Calculated properties

WO2 [P42/mnm, No. 136], same cell size and shape as HfO2 / DFT (r2SCAN) / D(E) averaged from about 0.2 eV below to about 0.2 eV above E_F 0.827 states/eV per atom
zinc blende GaBi / DFT-PBEsol / D(E) averaged from about 0.2 eV below to about 0.2 eV above E_F 0.108 states/eV per atom